Task: estimate the DFT-PBE result for Ge2ZrTiO8 (space group P2, No. 3) ((001)-plane biaxial strain: +1.5%).
Answer: mean electron mass 1.94 electron masses

Experimentally, MoS2 (P63/mmc) has an electron mass of 0.85 m_e (approximate, electron-doped surface layer, density of order 1e13 cm-2, ARPES).
Q: What does PBE+D3(BJ) give for 3R-MoS2 ((0001)-plane biaxial strain: -1%)?
A: The mean electron mass is 0.57 electron masses.

Q: What does DFT-PBE give for Cd2SSe (space group Pm, No. 6) (under uniaxial strain of -0.5% in the [100] direction)?
A: The mean electron mass is 0.09 electron masses.

Task: estimate the DFT-r2SCAN result for Y6TaNbO14 (space group C2/m, No. 12) ((010)-plane biaxial strain: +1.5%) (remark: doubtful).
Answer: mean electron mass 2.65 electron masses

Task: estimate the DFT-PBEsol result for SnGeSi2O8 (space group P1, No. 1) ((001)-plane biaxial strain: +1.2%).
Answer: mean electron mass 0.63 electron masses

Task: estimate the DFT-r2SCAN result for Zr3Ge3N8 (space group R3, No. 146) ((0001)-plane biaxial strain: -2%) (remark: doubtful).
Answer: mean electron mass 1.63 electron masses

Task: estimate the DFT-PBEsol result for hexagonal Gd2O3 ((0001)-plane biaxial strain: -1%) (remark: doubtful).
Answer: mean electron mass 3.19 electron masses

Q: What does mBJ give for YIn4N5 (space group I4/m) (-1.5% biaxial strain in the (001) plane)?
A: The mean electron mass is 0.18 electron masses.

Task: estimate the DFT-PBEsol result for YScAlN3 (space group Cm, No. 8) (under uniaxial strain of +3% in the [010] direction) (remark: doubtful).
Answer: mean electron mass 0.28 electron masses

Task: estimate the GFN1-xTB (tight binding) result for SnSi5Ge6 (space group Pm, No. 6) (under uniaxial strain of -1.6% in the [100] direction) (remark: doubtful).
Answer: mean electron mass 0.31 electron masses

Task: estimate the DFT-PBEsol result for InAlSn2O6 (space group R3) (-1% biaxial strain in the (0001) plane).
Answer: mean electron mass 1.43 electron masses

Q: What does DFT-PBEsol give for MgGeO3 (space group Cm, No. 8) (under uniaxial strain of +0.5% in the [100] direction) (remark: doubtful: the gap is so narrow that the bands may be inverted)?
A: The mean electron mass is 0.23 electron masses.